At the r2SCAN with HSE06 band edges level, crystalline Ta3Zr in contact with a-HfO2, with 2 O/nm² at the interface (remark: a learned potential made the glass; doubtful) shows a hole barrier of 4.271 eV.
At the r2SCAN with HSE06 band edges level, the ScPt3/AlGaN2(0001) interface (remark: this method failed its lab check) shows an electron barrier of 2.64 eV and a hole barrier of 1.55 eV.